| Compound | Symmetry | Functional | Remark | Volume [Å³/atom] |
|---|---|---|---|---|
| Li2MgN2Zn | No. 160 | r2SCAN | - | 9.9 |
| PdPt6V | No. 123 | PBEsol | - | 14.6 |
| GaPt2Sc3 | No. 71 | PBEsol | - | 18.3 |
| Cu4Pd2Co8NiPt | I4/mmm | EAM (force field) | doubtful: it relaxed to a cell whose proportions differ from the given one's by over 8% | 11.9 |